Calculated properties

amorphous In-Ga-Zn oxide (In:Ga:Zn = 1:1:4), Ga atom (bonded to 4 O; 3.42 Å from the defect) at an O vacancy (charge +2; the missing O was bonded to 1 In, 1 Ga and 2 Zn; nearest metals Zn at 1.7 Å, Zn at 2.1 Å, Ga at 2.3 Å, In at 2.7 Å and Zn at 3.1 Å) | r2SCAN (remark: not checked against measurements; a learned potential made the glass; without the cell's charged background, about 0.2 eV higher per unit of positive charge; with the core hole its sign may differ) | initial-state Ga 1s core-level binding energy shift relative to the Ga average in the defect-free film 0.20 eV | Ga 1s binding energy shift without final-state effects, relative to the same atom in the absence of the defect 0.55 eV
Ca₂MgPd₂ in Immm, #71, monocrystalline with (101) top facet, current flow in the plane of that facet and normal to [111̄], zero surface specularity | r2SCAN + a Boltzmann size-effect model (remark: not checked against measurements; its bulk resistivity comes from a calculation that missed its lab check) | 295 K resistivity of a square nanowire, 5 nm × 5 nm cross-section 37.6 μΩ cm | 295 K resistivity of a square nanowire, 10 nm × 10 nm cross-section 22.5 μΩ cm | 295 K resistivity of a square nanowire, 20 nm × 20 nm cross-section 14.9 μΩ cm
[Hf(C₆H₄O₂)(OH)₄]²⁻(aq), octahedral, singlet, ligand bound by 2 phenolic O; ligand, in any protonation state: catecholate | ωB97M-V/SMD//B3LYP-D4 with no outer waters | Wiberg bond order from Hf to the ligand's phenolic O 0.50 | minimum Hf–OH Wiberg bond order 0.65 | maximum Hf–OH Wiberg bond index 0.70
the first intermediate in the aqueous cleavage of the B-N bond of B(OH)2-NHB(NH2)2 (a cluster model of boron nitride) by HF2⁻, 3 further explicit waters, etchant at 1 mol/L, associative path; at this point: adduct | B3LYP-D4/C-PCM | r(B–N_leaving) 1.528 Å | B–F bond distance (new bond) 1.504 Å | angle between the newly formed bond and the leaving-group bond 107 °
gas-phase dissociative electron attachment e⁻ + GeMe2Br2 → GeMeBr2⁻ + CH3 | ωB97M-V//ωB97X-D3(BJ) (remark: not checked against measurements) | thermochemical reaction threshold ΔE(0 K) 0.28 eV
polar orthorhombic (Pca21) Hf0.5Zr0.5O2 with Y on 12.5% of the cation sites, Ce on 6.25% of the cation sites and compensating vacancies on 3.12% of the O sites, stress-free, one quasi-random Hf13Zr13Y4Ce2O62 cell | r2SCAN+rVV10 (remark: the polar phase is strongly distorted; a more distorted form of the stress-free polar phase is lower) | direction-averaged clamped-strain static permittivity 28.1 | long-axis (a) static dielectric constant, strain-clamped 23.0 | clamped static relative permittivity along b 27.3 | low-frequency dielectric constant along [001], the polar axis, at constant strain 34.0
an isolated pair of neutral Ar and Re atoms, lowest electronic state found, spin-unrestricted | scalar-relativistic MP2 (remark: unlike r2SCAN's) | Nα − Nβ at R = 0.9 Å 1 | Nα − Nβ at R = 1.8 Å 5
H atom elimination from GeH₂(NH₂)₂ upon gas-phase electron capture to leave the GeH(NH₂)₂⁻ anion | ωB97M-V//ωB97X-D3(BJ) (remark: not checked against measurements) | thermochemical reaction threshold ΔE(0 K) 1.97 eV
adsorbed Co(CH₂CHCH)(CO)₃ on CoSi(100) (mixed Co/Si termination, 14.1 Si/nm² preadsorbed), lateral cell area: 1.56 nm² | rev-vdW-DF2 (remark: the surface itself rearranges; an adsorbed state may be short-lived) | net Bader charge of the adsorbate -3.62 e | adsorption-induced work function shift Δφ -0.07 eV | highest harmonic vibrational frequency of the adsorbate 3010 cm^-1
GaSb in F-43m, N on Sb's site at the antiphase boundary on (110), charge 0, relative to its site in the bulk | PBEsol on rescaled r2SCAN geometries (VASP) (remark: not checked against measurements) | E_site at d = 1.2 Å from the fault center (neighbors: 3 Ga, 1 Sb) 0.297 eV | relative energy of the site adjacent to 4 gallium atoms at a distance of 3.2 Å from the middle of the fault -0.066 eV
Al-substituted SiGe (F-43m, Si-site dopant fraction 6.25%, dopant concentration 1.5×10²¹ cm⁻³), ordered alloy, periodically repeated neutral dopants, lattice constants fixed at the undoped r2SCAN values, no SOC | r2SCAN (remark: not checked against measurements) | calculated EC − EV of the undoped host 0.774 eV
Ge in Fd3̄m, #227, under (110)[001] shear, all other stress components relaxed | r2SCAN | ρv² of the slowest elastic wave under 24.5% shear strain 11.8 GPa